Simulation summary

a-InGaZnO4 model prepared by cooling at 270 K/ps, O atom (bonded to 2 In and 1 Zn; to 2 In and 2 Zn without the defect; 3.03 Å from the defect) at an O vacancy holding one H (charge -1; as H on metal; the missing O was bonded to 1 In, 1 Ga and 2 Zn; nearest metals Zn at 1.8 Å, In at 2.0 Å, Ga at 2.2 Å, Zn at 2.3 Å and In at 3.4 Å) by LAK on r2SCAN geometries (remark: such values missed their lab check; a learned potential made the glass; it may ionize in a larger cell; metals trap two of the electrons, and in HSE06 such forms are almost never as stable as charge +1; includes a lasting rearrangement of the glass) -> oxygen-17 quadrupolar coupling C_Q 3.82 MHz